Computed values

V3CrFe2 intermetallic (Cmmm, no. 65) by DFT-r2SCAN => bulk modulus 104 GPa
strontium orthotellurate (R-3, no. 148) by DFT-r2SCAN => bulk modulus 97 GPa